Calculated properties

Nb5Pt in C2/m; GGA-PBEsol; density of states N(E) averaged over approximately EF ± 0.2 eV: 0.808 states/eV per atom; isotropic shear modulus μ (Hill approximation): 66.25 GPa; Hill-averaged Young's modulus: 179.6 GPa; Poisson's ratio from the Hill-averaged bulk and shear moduli: 0.355; vL (polycrystal): 5.252 km/s; S-wave velocity of the polycrystalline material: 2.490 km/s
Cd3Au2 in R-3m, No. 166; LDA; density of states N(E) averaged over approximately EF ± 0.2 eV: 0.289 states/eV per atom
AgPdZn3 in C2/c, No. 15; r2SCAN+D3(BJ)+SOC; density of states N(E) averaged over approximately EF ± 0.2 eV: 0.266 states/eV per atom
W2Ge in P-3m1, No. 164; LDA; density of states N(E) averaged over approximately EF ± 0.2 eV: 0.550 states/eV per atom; mean magnitude of the group velocity on the Fermi surface: 5.707 10⁵ m/s
BaCuGa2 in R-3m; vdW-DF3-opt2; density of states N(E) averaged over approximately EF ± 0.2 eV: 0.736 states/eV per atom; mean magnitude of the group velocity on the Fermi surface: 4.655 10⁵ m/s
InAgZn in P4/nmm, No. 129; N12; density of states N(E) averaged over approximately EF ± 0.2 eV: 0.251 states/eV per atom
NiHfZrSi3 in Amm2, No. 38; HSEsol; density of states N(E) averaged over approximately EF ± 0.2 eV: 0.399 states/eV per atom
SnCu4Co in F-43m, No. 216; AM05+SOC (remark: not the ground state); density of states N(E) averaged over approximately EF ± 0.2 eV: 0.842 states/eV per atom; maximum absolute local orbital moment: 0.194 Bohr magnetons
CuCa2B in R3m, No. 160; HSE; density of states N(E) averaged over approximately EF ± 0.2 eV: 0.542 states/eV per atom
α-ZrSi in Pnma, No. 62; PBEsol+SOC; density of states N(E) averaged over approximately EF ± 0.2 eV: 0.267 states/eV per atom
TiZrSe4 in P2/m, No. 10, biaxial ε∥ = +1.5%, (100) plane; rVV10 (remark: doubtful: the average over energy may be far from the value at the Fermi level itself, and can even change the other way); density of states N(E) averaged over approximately EF ± 0.2 eV: 0.221 states/eV per atom
AgBaO2 in Cmmm, No. 65, keeping the SrAgO2 lattice; r²SCAN; density of states N(E) averaged over approximately EF ± 0.2 eV: 0.364 states/eV per atom
HfMo2N in P4/nmm; HSE12s; density of states N(E) averaged over approximately EF ± 0.2 eV: 0.290 states/eV per atom
YScRuAg in P4mm; r2SCAN+SOC; density of states N(E) averaged over approximately EF ± 0.2 eV: 0.547 states/eV per atom; mean magnitude of the group velocity on the Fermi surface: 4.743 10⁵ m/s
Al3Pt2La in P6/mmm, No. 191; r²SCAN; density of states N(E) averaged over approximately EF ± 0.2 eV: 0.504 states/eV per atom; free-carrier plasma energy averaged over all directions: 5.733 eV; ħω_p,ab: 5.625 eV; Drude plasma energy ħω_p along the c axis: 5.942 eV; ρ0λ averaged over transport directions: 11.67 10⁻¹⁶ Ω m²; product of resistivity and electron mean free path in the ab plane: 11.12 10⁻¹⁶ Ω m²
Si2GeSn in P3m1, No. 156; GGA-PBEsol; density of states N(E) averaged over approximately EF ± 0.2 eV: 0.150 states/eV per atom
ReWS3Te in P3m1, No. 156; rVV10; density of states N(E) averaged over approximately EF ± 0.2 eV: 0.395 states/eV per atom; isotropic shear modulus μ (Hill approximation): 30.81 GPa; Hill-averaged Young's modulus: 77.47 GPa; c11: 175.8 GPa; c12: 34.35 GPa; c13: 18.90 GPa
PdOsP in F-43m, No. 216, keeping the OsPdAs lattice; r²SCAN; density of states N(E) averaged over approximately EF ± 0.2 eV: 0.433 states/eV per atom; mean magnitude of the group velocity on the Fermi surface: 7.283 10⁵ m/s
ZnAgPdSc in F-43m, No. 216; GGA-PBEsol; density of states N(E) averaged over approximately EF ± 0.2 eV: 0.525 states/eV per atom; mean magnitude of the group velocity on the Fermi surface: 6.171 10⁵ m/s; isotropic shear modulus μ (Hill approximation): 28.45 GPa; Hill-averaged Young's modulus: 79.11 GPa; c11: 136.0 GPa; c12: 112.7 GPa
MoV in P4/nmm, No. 129; WC; density of states N(E) averaged over approximately EF ± 0.2 eV: 0.736 states/eV per atom; mean magnitude of the group velocity on the Fermi surface: 5.636 10⁵ m/s
C15 Ir2La, keeping the NdIr2 lattice; AM05+U; density of states N(E) averaged over approximately EF ± 0.2 eV: 0.569 states/eV per atom
MoPtCu in P-6m2; r²SCAN; density of states N(E) averaged over approximately EF ± 0.2 eV: 0.418 states/eV per atom; mean magnitude of the group velocity on the Fermi surface: 5.109 10⁵ m/s; free-carrier plasma energy averaged over all directions: 5.015 eV; ħω_p,ab: 3.727 eV; Drude plasma energy ħω_p along the c axis: 6.903 eV; ρ0λ averaged over transport directions: 12.54 10⁻¹⁶ Ω m²
Mo5Ta3 in C2, No. 5; HSE; density of states N(E) averaged over approximately EF ± 0.2 eV: 0.418 states/eV per atom
half-Heusler NbCoSb in F-43m, No. 216, keeping the CoZnSb lattice; HSE (remark: doubtful: the cells may be in different spin or electronic states, so their differences needn't come from the stated change); density of states N(E) averaged over approximately EF ± 0.2 eV: 0.498 states/eV per atom
Cu5Pd3 in Cmmm, No. 65; optB86b-vdW (remark: doubtful); density of states N(E) averaged over approximately EF ± 0.2 eV: 0.433 states/eV per atom
AgPd2Sr2 in Immm, No. 71, under +1.5% shear between [010] and [100]; TPSS; density of states N(E) averaged over approximately EF ± 0.2 eV: 0.337 states/eV per atom
NbTa2Sb in P42/mmc, No. 131; SOGGA11; density of states N(E) averaged over approximately EF ± 0.2 eV: 0.526 states/eV per atom
AuBa2O4 in I4/mmm, No. 139; GGA-PBEsol; density of states N(E) averaged over approximately EF ± 0.2 eV: 0.095 states/eV per atom
Ag2InSnSb2 in R3m; LDA; density of states N(E) averaged over approximately EF ± 0.2 eV: 0.428 states/eV per atom
BiCdCs in P4/nmm, No. 129; r²SCAN; density of states N(E) averaged over approximately EF ± 0.2 eV: 0.098 states/eV per atom
Ca3IrAl3Si2 in P-62m; WC (remark: doubtful); density of states N(E) averaged over approximately EF ± 0.2 eV: 0.680 states/eV per atom
Al4RuSc5 in P4/mmm, No. 123; MS-PBEl; density of states N(E) averaged over approximately EF ± 0.2 eV: 0.361 states/eV per atom